Computed values

1. Rb4CdBr6 (R-3c), (10-11) surface, terminated by a half-occupied layer of Cd, with Br beneath, from the bulk band edges: r2SCAN+rVV10 valence band maximum below the vacuum level 7.1 eV